Computed values

With RPBE, we obtain for Ca diffusion along the Σ5 (310)[001] symmetric tilt grain boundary in fcc Rh (remark: the same calculation in r2SCAN missed its lab check) a segregation energy from the Rh lattice interior, most stable bulk site as reference (negative = stable segregation) of -1.69 eV.